First-principles data

fluorite-type PtAl₂
functional: DFT (r2SCAN)
bulk modulus: 142 GPa

CsAg₂I₂Br (No. 63)
functional: DFT-PBEsol
formation energy: -0.85 eV/atom

RbKH2S2O6 (P1), 1 + 1 superlattice
functional: DFT-PBEsol
electron effective mass: 1.41 m_e

Mn₂FeIr₂CoAlGa (No. 25), 1:1 superlattice
functional: DFT (r2SCAN)
magnetic moment: 1.41 μB/atom

Ru₃Co₂Cu (No. 156)
functional: hybrid DFT (HSE06)
remark: doubtful: it includes the strain energy of another functional's geometry
formation energy: 0.08 eV/atom

CsRbZn₂SbP (No. 164), 2:2 superlattice
functional: DFT (r2SCAN)
density: 4.424 g/cm³
mean distance to the nearest neighbour: 2.932 Å
lattice constant a: 4.356 Å
lattice constant c: 22.93 Å
mean distance from P to its 3 nearest neighbours: 2.515 Å
mean distance from Sb to its 3 nearest neighbours: 2.515 Å

Ta2VMn (P4/mmm)
functional: SevenNet-0 (machine-learned potential)
formation energy: -0.16 eV/atom

Cu₂InAlS₂Se₂ (No. 1)
functional: SCAN
calculated band gap: 0.88 eV

orthorhombic Ti₃Sn
functional: PBEsol+DMFT
calculated band gap: 0.00 eV

Mg₂LaSmCu₄ (No. 187), 1:1 superlattice
functional: DFT-PBEsol
density of states within about 0.4 eV of the Fermi level: 1.496 states/eV per atom
spin polarisation near the Fermi level: 59.43 %
largest spin moment on one atom: 5.508 μB

Co₂PdNi₃ (No. 156)
functional: DFT-PBEsol
volume: 11.2 Å³/atom

orthorhombic Cu₂GeSe₃
functional: DFT (r2SCAN)
formation energy: -0.30 eV/atom
measured: formation enthalpy = -173.9 kJ/mol (298 K, EMF)

VCoSiGe (No. 11), 2:2 superlattice
functional: GAM
formation energy: -0.50 eV/atom

ScInN2 (Pmn21), 2 + 2 superlattice
functional: SevenNet-0 (machine-learned potential)
formation energy: -0.82 eV/atom

Hg₂SeS (No. 115), 1:1 superlattice
functional: CHGNet 0.3.0 (machine-learned potential)
volume: 28.7 Å³/atom

KCuC2 (P4/mmm)
functional: SOGGA11-X
calculated band gap: 4.77 eV